Task: estimate the MACE-MPA-0 (machine-learned potential) result for neutral V(Ag) (next to 7 Ag and 3 Se) in Ag₃KSe₂ (C2/m, monoclinic) (36-atom supercell, referenced to the pure elements).
Answer: formation energy E_f 0.17 eV

Q: What does vdW-DF give for Nb substituting for Hf in Li2HfO3 (C2/m) (16.7% Nb) (remark: doubtful)?
A: The M_tot per cell is 1 Bohr magnetons and the largest single-site spin moment (m_max) is 0.702 Bohr magnetons.

Q: What does HSE give for the (110) surface of Ba2S3 (I41md) (6.2 Å film)?
A: The theoretical bandgap energy is 2.70 eV.

Q: What does HSE06@PBE give for the (10-10) face of AlGa₅N₆ (P31m, trigonal) (slab thickness = 4.8 Å)?
A: The theoretical bandgap energy is 2.49 eV.

Task: estimate the GGA-PBE result for C substituting for N (next to 3 Al and 3 Sc) in Sc2AlN3 (P-3m1) (1 in 12) (remark: doubtful).
Answer: M_tot per cell 0.185 Bohr magnetons and largest single-site spin moment (m_max) 0.062 Bohr magnetons

Task: estimate the GGA-PBE result for Ga(Ge) (next to 4 Ge) in ordered Sn₀.₂Ge₀.₄Si₀.₄ (R3m, rhombohedral) (dopant: Ga, 25%).
Answer: lattice parameter a 4.075 Å, lattice parameter c 51.37 Å, average bond length at the dopant site (4 nearest neighbors) 2.503 Å and volumetric strain based on volume per atom -0.089 %

Q: What does GGA-PBE give for the (11-20) face of SrGeTeS₆ (P312, trigonal) (slab thickness = 12.7 Å) (remark: doubtful: the cells may differ in a second way, such as a distortion that only some of them made, so their differences needn't come from the stated change)?
A: The theoretical bandgap energy is 1.70 eV.

Task: estimate the MACE-MPA-0+D3(BJ) (machine-learned potential) result for neutral Si(Ge) in ordered Ge₀.₅Si₀.₅O₂ (C222₁, orthorhombic) (24-atom supercell, referenced to the pure elements).
Answer: formation energy E_f -3.57 eV